DFT results

Compound, Symmetry, System, Functional, Remark, Result
ScNi6P4, P-6m2, -, PBEsol, -, density of states within about 0.4 eV of the Fermi level 0.523 states/eV per atom
Cu1 S1 Sb1, Pnma, "(010) surface plane, 4.0 Å slab", r2SCAN, -, mean distance to the nearest neighbour 2.276 Å; distance between the film's outermost nuclei 2.238 Å; shortest distance between two atoms 2.174 Å
Hg1 S3 Te1 Zn3, P3m1, "Se atom occupying a S lattice site (next to 3 Hg and 1 Zn), 1/12 substitution", PBEsol+D3, doubtful: it includes the strain energy of another functional's geometry, substitution energy 0.38 eV
In4 Ni3, C2/m, "(001) surface plane, 14.7 Å slab", r2SCAN, -, surface energy 1.03 J/m2
Ag2 Al1 Cu4, R3m, "(11-20) surface plane, 4.1 Å slab", optB88-vdW, doubtful: it includes the strain energy of another functional's geometry, surface energy 1.49 J/m2
CsRbHOCl, Cm, "neutral H vacancy, 30-atom cell", PBEsol, -, net spin moment of the cell 1 μB; largest spin moment on one atom 0.911 μB
In3 S1 Se2, P3m1, "P atom occupying a Se lattice site (site 1 of 4), 1/12 substitution", M08-HX, -, net spin moment of the cell 1 μB; largest spin moment on one atom 0.300 μB
MoSi2-type Ti₂Pd, -, "Fe atom occupying a Pd lattice site, 1/9 substitution", PBEsol, -, density of states within about 0.4 eV of the Fermi level 0.785 states/eV per atom
Hf4 N4 Nb1, I4/m, "neutral Hf antisite on the Nb site, periodic cell with 36 atoms", vdW-DF3-opt1, -, density of states within about 0.4 eV of the Fermi level 0.348 states/eV per atom
Co1 Ir3, Imm2, "Mn atom occupying a Co lattice site, 1/9 substitution", PBEsol, -, substitution energy -0.50 eV
Y3IrPtAgIn3, P3, -, BEEF-vdW, -, density of states within about 0.4 eV of the Fermi level 0.570 states/eV per atom
MgH6Cu3O6Cl2, P-3m1, "neutral Cu vacancy, 36-atom cell", r2SCAN, "doubtful: the moment doesn't fit the electron count, so bands are partly filled on this k-mesh", calculated widest gap near the Fermi level 2.134 eV; calculated gap between filled and empty levels 0.000 eV